We ran vdW-DF-cx on tungsten-site lead (site 2 of 2) in gamma-WO3 (site fraction 1/8) (remark: doubtful: the moment doesn't fit the electron count, so bands are partly filled on this k-mesh) and found that its net spin moment of the cell is 1.05 μB and its largest spin moment on one atom is 0.102 μB.
When Li substituting for Mg in MgCeNi4 (F-43m) (1 in 8) is calculated with r2SCAN meta-GGA (remark: doubtful: the moment doesn't fit the electron count, so bands are partly filled on this k-mesh), the net spin moment of the cell is 1.186 μB and the largest spin moment on one atom is 0.136 μB.